DFT results

rock-salt YS (space group Fm-3m) was studied in PBEsol+SOC, where its density of states N(E) averaged over approximately EF ± 0.2 eV equals 0.454 states/eV per atom and its Fermi-surface average of vF equals 8.806 10⁵ m/s. Within GGA-PBEsol, BiSbSe3 (space group R3m) (at 8 GPa) is found to have a density of states N(E) averaged over approximately EF ± 0.2 eV of 0.240 states/eV per atom.